DFT results

Compound; Space group; Case; Theory; Remark; Result
GaAs(100)-(2×2), ending in As dimers with one H each; -; etch step *AsH + HI(g) → I (on 2 Ga) + *AsH-H (HI splitting its H-I bond), 1.28 nm² cell; transition-state theory on ωB97M-V//r2SCAN+rVV10; not checked against measurements; "log10(rate/s⁻¹) per free site, from the gas at 1 Torr and 25 °C -6.1; log10(rate/s⁻¹) per free site, from the gas at 1 Torr and 250 °C -2.3; log10(rate/s⁻¹) per free site, from the gas at 1 Torr and 600 °C -0.1; log10 of the rate constant (s⁻¹) from the adsorbed state at 25 °C -0.8; log10 of the rate constant (s⁻¹) from the adsorbed state at 250 °C 5.0; log10 of the rate constant (s⁻¹) from the adsorbed state at 600 °C 8.1"
bare (1-102) surface of α-Al2O3; -; "O atom (bonded to C, and to Al of the surface; accepting an H bond from O) of intact adsorbed acetylacetone (enol), coverage 0.82 per nm²"; r2SCAN+rVV10; at best metastable, as a reacted form is lower; "O–C bond length 1.26 Å; oxygen–aluminum bond distance to the surface 1.90 Å; H···A contact length of the accepted hydrogen bond (D = O) 1.68 Å; vertical position with respect to the top non-H surface atom prior to adsorption 1.5 Å"
Ru2Al3; I4/mmm; free-standing 0.77 nm diameter [110] nanowire, 15 atoms per repeat, as Al9Ru6; r²SCAN; not checked against measurements; "energy ΔE above the bulk crystalline phase (T = 0 K) 1.003 eV per atom; excess energy per unit nominal surface area at 0 K 2.29 J/m^2"
clean Si(100)-p(2×2) with buckled dimers; -; one impact of a neutral 25 eV C atom, incident along the normal, on a line that passes 1.79 Å from Si at the top and 0.84 Å from Si 1.4 Å below the top, slab at 0 K; PBEsol on r2SCAN geometries; "not checked against measurements; not converged with the k-mesh; one trajectory, not a mean; too near zero to tell its sign"; irreversible energy change: relaxed slab with the C and all ejecta at rest, over the untouched slab and the free projectile -1.84 eV
sphalerite (zinc sulphide); -; S antisite on the Zn site, net spin 0 μB at charge +2 and 1 μB at charge +1; r²SCAN; "the spin is unsure; one charge would lose its carrier to a band; such barriers missed their lab check, and real ones can be far lower"; "height of the crossing point above the initial-state minimum in the configuration coordinate diagram, hole capture at q = +1 0.33 eV; Marcus barrier height for hole trapping at the defect with charge +1 0.20 eV"
Ge dangling-bond centre with two Ge and one Si neighbours near the interface of SiO2 and relaxed Si0.25Ge0.75(001); -; 0.5 Å into the Si0.25Ge0.75 from interface 2, total charge 0, reaction: Ge-H → bare Ge + H in a nearby bond; r²SCAN; "one path at one site in one model; more than one step, with one saddle converged; the same calculation in HSE06 missed its lab check"; "forward activation energy 2.04 eV; reverse activation energy 0.71 eV"
Na atom occupying an Mo site in amorphous Mo2C; -; mean over sites; PBEsol on r2SCAN geometries; "not checked against measurements; a learned potential made the glass"; substitution energy with bulk Na and bulk Mo as reference states 2.67 eV
adlayer of dmap on Al-terminated Ni2Al3(10-11); -; 1.93 nm² cell, dmap: 1-dimethylamino-2-propoxide; rev-vdW-DF2; a forced packing, past saturation; "surface work function at 4.7 adsorbates/nm² 2.93 eV; mean net charge per adsorbate from Bader analysis, coverage 4.7 per nm² -0.90 e"
the reaction SiH3CH3* → CH3* + SiH3* on Si-terminated tetragonal MoSi2(112) precovered with 9.7 CO per nm²; -; 1.24 nm² cell; RPBE//rev-vdW-DF2; "the layer has a lower arrangement that the search missed; the barrier may be too high, as the path starts above the reactants' lowest state; the surface itself rearranges; counts from the reactant's rearranged layer; the top may be too high, as its layer is in a higher form than the reactant's; may include a further rebuilding of the surface; the clean surface was searched harder than the layer; only an estimate, as no saddle converged"; transition-state destabilisation relative to the clean surface, both energies referenced to the gas (positive = less stable) 1.58 eV
a-InGaZnO (In:Ga:Zn = 1:1:2); -; O atom (bonded to 4 In at 2.07 to 2.47 Å), defect-free, quenched sample 7; LAK on r2SCAN geometries; "such values missed their lab check; a learned potential made the glass"; ¹⁷O quadrupole coupling constant (C_Q) -3.79 MHz
monoclinic ZrO2; P21/c; Li on Zr's site, charge -2, spin 1/2, about C1 symmetry, nucleus: O with 3 Zr at 2.05 to 2.20 Å, 2.72 Å from the atom with the most spin; HSE; this charge is never the stable one; "smallest-magnitude principal value of the ¹⁷O hyperfine tensor -2.51 MHz; oxygen-17 hyperfine interaction tensor eigenvalue with the middle absolute value -2.87 MHz; ¹⁷O HFC principal value A_ii (greatest in magnitude) -24.8 MHz; core-polarisation term of the isotropic ¹⁷O HFCC 6.08 MHz"
C-type yttria; -; Ge dopant on an Y site paired with a Ge dopant on an Y site, charge +1, spin 1/2, on the Y site with 6 O at a mean 2.28 Å and the Y site with 6 O at a mean 2.28 Å, about C1 symmetry, nucleus: Ge with 4 O at 1.77 to 1.81 Å, part of the defect, 3.89 Å from the atom with the most spin; HSE; this charge is never the stable one; "e²qQ/h of ⁷³Ge 29.0 MHz; electric field gradient asymmetry parameter 0.09; Voronoi atomic spin population ρ 0.001 electrons"
an O vacancy with added H near the interface of amorphous HfO2 on amorphous SiO2 (model 2); -; 1.0 Å into the amorphous HfO2 from interface 1; HSE; "one site in one model; the passivant doesn't stay bonded at the defect; its depth differs with its charge"; "M_tot (spin) for charge state +2 1 μB; d_min of the H atom (bond to O, q = +2) 0.965 Å; intrinsic atomic orbital (IAO) partial charge of H in charge state +2 0.43 e; largest Hirshfeld-projected spin on any one atom, an Hf atom, charge state +2 0.29 μB"
Mn-for-Co substitution at the Σ5 (310)[001] STGB of fluorite CoSi2; -; substituting for Co 0.2 Å from the boundary plane, one solute atom per 0.89 nm²; r²SCAN; not checked against measurements; E_seg relative to a substitutional site in bulk CoSi2 (negative if bound) -1.51 eV
a-InGaZnO (In:Ga:Zn = 4:1:1); -; O atom (neighbours In at 2.23 Å (which has 6 O), In at 2.23 Å (6 O), In at 2.23 Å (6 O)), defect-free, quenched sample 7; HSE06 ΔSCF on r2SCAN geometries; "not checked against measurements; a learned potential made the glass"; ΔBE(O 1s) relative to the O mean in the defect-free film -0.84 eV
initially bare Cu(111), then modified (added O: 1.5 per nm²); -; recoil ejection of O from the surface, kick along the outward normal to the O atom, which has 3 O-Cu bonds to the surface and is outermost, 0.66 nm² cell at 0 K, one trajectory after a recoil of 5.02 eV; r2SCAN molecular dynamics; may be off, as the trajectory didn't conserve energy well; "force pulling the O atom back toward the surface at 7.23 fs 3.85 eV/Å; force pulling the O atom back toward the surface at 16.52 fs 2.77 eV/Å; force pulling the O atom back toward the surface at 30.03 fs 1.22 eV/Å; force pulling the O atom back toward the surface at 47.73 fs 0.71 eV/Å; force pulling the O atom back toward the surface at 71.73 fs 0.22 eV/Å"